Calculated properties

RPBE gives Ru self-diffusion along the (21-31) twin boundary in hcp Ru (remark: the same calculation in r2SCAN missed its lab check) a migration activation energy of Ru monovacancies along [-12-1-3] of 0.99 eV, a migration barrier of the Ru vacancy (in the plane, perpendicular to [-12-1-3]) of 0.99 eV, a migration energy of the Ru self-interstitial atom (SIA) in the [-12-1-3] direction of 0.54 eV and a migration barrier of the Ru self-interstitial (in the plane, perpendicular to [-12-1-3]) of 0.54 eV.